First-principles data

non-crystalline In–Ga–Zn oxide with [In]:[Ga]:[Zn] = 1:1:4, O atom (bonded to 1 In and 3 Zn; 3.62 Å from the defect) at interstitial H (charge -1; as a hydroxyl; nearest metals Zn at 2.4 Å, Zn at 2.4 Å, Ga at 3.1 Å, In at 3.4 Å and Ga at 3.4 Å) / r2SCAN meta-GGA (remark: not checked against measurements; a learned potential made the glass; metals trap two of the electrons, and in HSE06 such forms are almost never as stable as charge +1; without the cell's charged background, about 0.2 eV higher per unit of positive charge; with the core hole its sign may differ) / initial-state O 1s binding-energy shift (relative to its element's mean in the defect-free film): -0.09 eV / initial-state O 1s binding-energy shift (relative to the same atom without the defect): 0.21 eV
reaction cyclo[C(CH(CH3)2)CHCHC(CH3)(O)CHCH]* → cymene* + O* on Ru(10-15), cymene: p-cymene / r²SCAN+rVV10//rev-vdW-DF2 (remark: the same calculation in rev-vdW-DF2 missed its lab check) / activation barrier from the adsorbed reactant: 0.21 eV
diamond cubic elemental silicon, Ir interstitial defect, charge -1, atom: Ir with 7 Si at 2.37 to 2.94 Å, part of the defect / HSE06 ΔSCF on r²SCAN geometries (remark: such values missed their lab check, which had only other elements; one k-point can split like atoms by about 0.3 eV; the frozen core may make Ir's shifts too large) / core-level Ir 4f binding-energy shift (relative to Ir on Si's site at charge -1): -0.72 eV
wurtzite AlN with Be on 18.8% of the cation sites and compensating vacancies on 6.25% of the N sites, cell and ions relaxed to zero stress, single Al39Be9N45 SQS cell / HSE06 hybrid DFT (remark: not checked against measurements) / lattice constant a: 3.087 Å / lattice constant c: 4.902 Å